DFT results

| Formula | Symmetry | System | Functional | Result | expt. |
|---|---|---|---|---|---|
| rhombohedral In2O3 | R3m, no. 160 | - | LAK | calculated energy band gap 1.22 eV | In2O3 (bixbyite, Ia-3): band gap = 2.9 eV |
| cubic MnFe7 | Fm-3m, no. 225 | - | r2SCAN | ρ 7.425 g/cm³; average nearest-neighbor distance 2.603 Å; unit cell dimension a 7.361 Å; mean distance d_avg of the 12 nearest atoms from the Fe site 2.603 Å | - |
| GaPbIO6 | P312 | +1% biaxial strain in the (0001) plane | DD-r2SCANH | calculated smallest direct gap 4.290 eV | - |
| Hg2MgSe2Te | Immm | - | SevenNet-0 (machine-learned potential) | enthalpy of formation -0.36 eV per atom | - |
| orthorhombic ordered Ga0.25In0.5Al0.25N | Cmmm, no. 65 | - | PBEsol | volume per atom 11.1 Å^3/atom | - |
| RbLi2Bi | Pmmn | on the lattice of CsLi2Bi | r2SCAN | max. Γ phonon freq. (computed cell) 363.2 1/cm | - |
| orthorhombic PbTiO3 | Imma, no. 74 | on the lattice of PbHfO3 | HSE06 | calculated energy band gap 2.92 eV | - |
| trigonal ordered ZnS0.5Se0.5 | P3m1, no. 156 | +2.25% uniaxial strain along [0001], other dimensions held | PBEsol | strain-induced change in total energy 3.484 meV per atom; uniaxial stress (tension positive) 2.963 GPa | - |